Simulation summary

Crystal  System  Functional  Remark  Defect-induced Bader electron gain of the bottom electrode's own atoms  Number of electrons accepted from the defect by the atoms of the top electrode itself, from Bader charge analysis  Bader charge of the moved O [e]  Depth of the moved O past the electrode's first metal plane [Å]
ferroelectric orthorhombic (Pca2_1) Hf0.5Zr0.5O2(001) sandwiched between short-circuited Co-terminated CoSi2(001) electrodes  8 cation planes thick, ordered alloy, fluorite-type CoSi2 strained to fit the film, abrupt single-domain model, polarization counted from cubic fluorite, polarized from bottom to top, with one O moved from the film's outermost layer into the electrode at the top interface, one per 53 Å², neutral cell  r²SCAN+rVV10  not checked against measurements; the electrode is strained by up to 5.1%  0.12  -0.87  -1.57  2.73
ferroelectric orthorhombic (Pca2_1) Hf0.5Zr0.5O2(001) sandwiched between short-circuited Si-terminated WSi2(001) electrodes  8 cation planes thick, ordered alloy, tetragonal WSi2 strained to fit the film, abrupt single-domain model, polarization counted from cubic fluorite, polarized from bottom to top, with one O moved from the film's outermost layer into the electrode at the bottom interface, one per 53 Å², neutral cell  r²SCAN+rVV10  not checked against measurements  -0.36  0.05  -1.59  2.17
a shorted capacitor of polar (Pca21) Hf0.5Zr0.5O2 (001) between Mo(110) electrodes  8 cation planes thick, ordered alloy, bcc Mo strained to fit the film, abrupt single-domain model, polarization counted from cubic fluorite, polarized from bottom to top, with one O moved from the film's outermost layer into the electrode at the top interface, one per 79 Å², neutral cell  r²SCAN+rVV10  not checked against measurements  -0.05  -0.18  -1.14  1.09